Formula & Space group & Functional & Lattice thermal conductivity along the a axis at 300 K from the Boltzmann transport equation with r2SCAN [W m⁻¹ K⁻¹] & Lattice contribution to the thermal conductivity along b at 300 K (Boltzmann transport, r2SCAN meta-GGA) [W m⁻¹ K⁻¹] & c-axis κ$_{lat}$ at 300 K from first-principles Boltzmann transport (r²SCAN) [W m⁻¹ K⁻¹] & Cutoff MFP giving half of the total lattice thermal conductivity at 300 K by the BTE with the r2SCAN meta-GGA [nm] & Directionally averaged lattice thermal conductivity κ$_{l}$ at 300 K for a monoisotopic composition (Peierls–Boltzmann equation, r2SCAN) [W m⁻¹ K⁻¹] & Γ$_{4ph}$/Γ$_{total}$ of heat-carrying phonons at 300 K (r2SCAN, BTE) [%] & experiment \\
\hline
ZnGeAs$_{2}$ & Pna2$_{1}$, orthorhombic & r²SCAN & 16.85 & 16.45 & 16.94 & 218.2 & 17.23 & 8.2 & ZnGeAs2 (I-42d): thermal conductivity = 0.11 W/(cm K) (300 K) \\
Zn5Te4S & Imm2 & r²SCAN+rVV10 & 10.12 & 7.91 & 9.05 & 190.4 & 9.30 & 15.4 & - \\